Calculated properties

Crystal, Space group, Case, Functional, Remark, Result
TaC, Fm-3m, "free-standing wire, 0.62 nm across and running along [100],, modeled as a periodic Ta6C6 cell of 12 atoms", PBEsol + non-self-consistent spin-orbit coupling on rescaled r²SCAN geometries, -, density of states at the Fermi level 0.517 states/(eV atom)
amorphous In-Ga-Zn oxide (In:Ga:Zn = 2:1:3), -, "O atom (bonded to 2 In, 1 Ga and 1 Zn; to 1 In, 1 Ga and 1 Zn without the defect; 2.87 Å from the defect) at an O vacancy (charge +2; the missing O was bonded to 3 In and 1 Zn; nearest metals In at 2.3 Å, In at 2.3 Å, In at 2.4 Å, Zn at 2.8 Å and Zn at 3.3 Å)", r²SCAN, "not checked against measurements; a learned potential made the glass; without the cell's charged background, about 0.2 eV higher per unit of positive charge; with the core hole its sign may differ", initial-state O 1s binding-energy shift (relative to its element's mean in the defect-free film) 0.07 eV; initial-state O 1s binding-energy shift (relative to the same atom without the defect) 0.02 eV
reaction of H3PO4 with Ge(OH)3–OGe(OH)3 (model compound for GeO2) that cleaves the Ge–O linkage in aqueous solution, -, "A-type (associative) path, +1 explicit H2O, 1 M etchant", r²SCAN-D4/SMD//B3LYP-D4, this method missed its lab check, Gibbs energy of the product complex relative to the separated reactants (25 °C) 1.0 kJ/mol
F-terminated Ge(110) (one F per surface Ge atom), -, "etch step (*Ge)GeF3 + *Ge-F → *Ge + *Ge + GeF4(g) (GeF4 leaving, with a neighbour's F; once the site has reacted with 2 F2), 1.36 nm² supercell", transition-state theory on RPBE//r²SCAN+rVV10, r2SCAN+rVV10 missed its lab check on barriers, log10 of the rate constant of crossing the barrier in s⁻¹ (25 °C) 3.1; log10 of the rate constant of crossing the barrier in s⁻¹ (250 °C) 7.2; log10 of the rate constant of crossing the barrier in s⁻¹ (600 °C) 9.5
"hydroxylated MgO(111), with 13.1 bridging OH per nm²", -, "band of the Mo-O stretch of O bonded to three Mg and Mo (mixed with the symmetric Mg-O stretch of O bonded to three Mg and Mo; skeletal bend at Mg bonded to six O; one mode per cell) at the reacting site after the step O-H* + MoO2Cl2 → O-MoO2Cl* + HCl, 0.9 nm² cell", GGA-PBEsol, not checked against measurements; the product may have lower forms, "infrared intensity (per cell, field normal to the surface) 57 km/mol"
α-GeSe, -, interstitial Pd (Pd_i), r²SCAN+rVV10 with HSE06 band edges, a lower state may be missing; a further charge may be stable, lowest stable charge 0.00 e
clean anatase TiO2(101) surface, -, "C atom (bonded to 2 H, C and Al; one of 2 alike) of intact adsorbed AlEt3, 0.86 nm⁻² coverage", r²SCAN on r²SCAN+rVV10 geometries, "at best metastable, as a reacted form is lower", "Bader charge of C (ground state) -0.63 e; Bader charge of C (with the core hole, counting its charge) -1.30 e; adsorbate's gain of Bader electrons with the core hole (which overstates the charge transfer) 0.14; range of the initial-state C 1s shifts over the like atoms (highest less lowest) 0.06 eV"
α-Al2O3, R-3c, "F–vacancy complex (F_O–V_O), spin-polarized, total moment 1 μB at charge state +2 and 0 μB at charge state +1", DD-r²SCAN, the pair isn't bound at some charges; such values missed their lab check, emission width at 0 K (electron capture at charge +2) 0.77 eV; emission width at 0 K (hole capture at charge +1) 0.81 eV
aqueous-phase reaction of HF2⁻ with SiH2(SiH3)-SiH3 (Si cluster model) that breaks the Si-Si bond, -, "no further explicit solvent waters, etchant at 1 M, associative pathway", ωB97M-V/C-PCM//B3LYP-D4, this method missed its lab check; the change with temperature is unreliable; with so few waters the barrier may be far off, "log10 of the Eyring rate per bond in s⁻¹ (80 °C, 1 mol/L of etchant) 0.9"
SiH3N(CH3)2* dissociation into SiH2N(CH3)2* and H* on Si-terminated NiSi2(111) with 15.6 preadsorbed Ni atoms per nm², -, 1.15 nm² surface supercell, optB88-vdW//rev-vdW-DF2, the same calculation in rev-vdW-DF2 missed its lab check on clean surfaces' barriers, activation barrier from the adsorbed reactant 0.60 eV; energy of the transition state relative to the gas-phase reactant -1.60 eV
amorphous In-Ga-Zn-O (In:Ga:Zn = 1:4:1), -, "Ga atom (bonded to 5 O at 1.88 to 2.06 Å), undefected host, quenched structure no. 3", r²SCAN with semicore states, such values missed their lab check; a learned potential made the glass, quadrupole coupling C_Q of ⁷¹Ga -20.1 MHz
gaseous Ni(CO)2(NCMe), -, name: (acetonitrile)dicarbonylnickel, CCSD(T)//ωB97X-D3(BJ), not checked against measurements; spin-contaminated, anion vertical detachment energy 0.46 eV
clean Si(001)-2×1, -, "band of the rock of SiH2 bonded to two Si (mixed with the wag of H bonded to two Si; motion of the slab's own bonds; one mode per cell) at the reacting site after the step Si2H6(g) → Si2H5* + H* (at the two atoms of one dimer (bare Si and bare Si)), 2.4 nm² cell", GGA-PBEsol, not checked against measurements; the product may have lower forms, "infrared intensity (per cell, field normal to the surface) 1.5 km/mol"
hydrolysis of the Ge-H bond of Ge(GeH3)(SiH3)2-H (SiGe cluster model) in water, -, "extra explicit H2O: 3, medium: pure water, mechanism: direct with no adduct", ωB97M-V/SMD//B3LYP-D4, this method missed its lab check; ωB97M-V's barriers for Ge and SiGe are far above those from measured etch rates, gas-phase electronic part of the Gibbs energy barrier at 25 °C 237.5 kJ/mol; continuum solvation part of the Gibbs energy barrier at 25 °C -75.1 kJ/mol; zero-point part of the Gibbs energy barrier at 25 °C -10.9 kJ/mol; thermal enthalpy part of the Gibbs energy barrier at 25 °C 1.9 kJ/mol; entropic (-TΔS) part of the Gibbs energy barrier at 25 °C 40.5 kJ/mol
3C-SiC, -, "B–B complex (B_C–B_C), 3C polytype, charge +1, spin 1/2, about Cs symmetry, nucleus: Si with 3 C at 1.88 to 1.89 Å and 1 B at 1.96 Å, 1.96 Å from the atom with the most spin, mean of 2 alike", r²SCAN on HSE06 geometries, probably depends on the cell's size; the isotropic part lacks core polarization, isotropic ²⁹Si hyperfine coupling a 9.44 MHz; axial ²⁹Si hyperfine coupling b (A∥ = a + 2b) -3.57 MHz
a single S adatom on monolayer 1T-PtSe2, -, -, GGA-PBEsol, not checked against measurements, adsorption energy from the free atom (negative if bound) -2.404 eV
CdSe, P6_3mc, "Sc substituting for Cd at the I2 intrinsic stacking fault on (0001), charge state +1", r²SCAN (VASP), -, Bader charge of Sc (on the site nearest the fault plane) 1.8 e; shortest Sc-Se distance (on the site nearest the fault plane) 2.591 Å; displacement of Sc off its site (on the site nearest the fault plane) 0.01 Å; Bader charge of Sc (far from the fault) 1.8 e; shortest Sc-Se distance (far from the fault) 2.594 Å; displacement of Sc off its site (far from the fault) 0.02 Å
MgCl2(10-14) slab, -, "reaction Mg(SMe2)* + 2 Cl* → Mg vacancy + MgCl2(SMe2)(g) at a top Mg atom (originally bonded to 5 Cl), surface unit cell of 1.56 nm²", HSE06-D3(BJ)//r²SCAN+rVV10, not checked against measurements, desorption energy of the etch product 3.41 eV
"free-standing α-Ga2O3(10-10) slab (corundum, R-3c) with 3 cation layers", -, "clean slab, indexed to a 5.0 × 5.0 × 13.4 Å bulk cell", r²SCAN+rVV10, "not checked against measurements; the film left that phase as it relaxed, and what it became depends on the search", mean bond length of O bound to 2 cations (at the face with the lower vacuum level) 1.80 Å; mean Bader charge of O bound to 2 cations (at the face with the lower vacuum level) -1.21 e; mean bond length of O bound to 3 cations (at the face with the lower vacuum level) 1.91 Å; mean Bader charge of O bound to 3 cations (at the face with the lower vacuum level) -1.28 e; mean bond length of O bound to 4 cations (at the face with the lower vacuum level) 1.99 Å; mean Bader charge of O bound to 4 cations (at the face with the lower vacuum level) -1.32 e
rhombohedral LaAlO3, R-3c, interstitial F (F_i), HSE, r2SCAN misplaces the host's 4f levels; a lower state may be missing; the host's gap may be too narrow; this method missed its lab check, transition level above valence band (+1/-1) 2.54 eV; transition level below conduction band (+1/-1) 2.94 eV
"indium zinc oxide (amorphous, 2 In per 1 Zn)", -, "O atom (bonded to 2 In and 2 Zn; 2.70 Å from the defect) at an O vacancy holding one H (charge +1; as H on metal; the missing O was bonded to 2 In and 2 Zn; nearest metals Zn at 2.2 Å, Zn at 2.3 Å, In at 2.3 Å, In at 2.6 Å and In at 3.0 Å)", HSE06 on r²SCAN geometries, such values missed their lab check; a learned potential made the glass, quadrupole coupling C_Q of ¹⁷O -3.03 MHz
clean GaAs(111)B-2×2, -, "reaction Sb2(g) → Sb2* (adsorption of a growth species), 1.66 nm² cell", r²SCAN+rVV10, not checked against measurements; a bond of the slab itself opens, adsorption energy (negative if bound) -1.64 eV
amorphous In-Ga-Zn oxide (In:Ga:Zn = 5:1:6), -, "O atom (bonded to 1 In, 1 Ga and 2 Zn; 2.30 Å from the defect) at interstitial H (charge -1; as a hydroxyl; nearest metals Zn at 2.4 Å, Zn at 2.4 Å, Zn at 2.4 Å, Ga at 2.6 Å and In at 2.7 Å)", HSE06 on r²SCAN geometries, "such values missed their lab check; a learned potential made the glass; it may ionize in a larger cell; metals trap two of the electrons, and in HSE06 such forms are almost never as stable as charge +1; includes a lasting rearrangement of the glass", quadrupole coupling C_Q of ¹⁷O -2.02 MHz
wurtzite AlN, P63mc, "Ga on Al's site next to interstitial N, charge +2, spin 1/2, about C1 symmetry, nucleus: Al with 4 N at 1.83 to 1.95 Å, 2.79 Å from the atom with the most spin", HSE, the isotropic part lacks core polarization, principal ²⁷Al hyperfine value (smallest in size) 36.4 MHz; principal ²⁷Al hyperfine value (middle in size) 36.5 MHz; principal ²⁷Al hyperfine value (largest in size) 62.4 MHz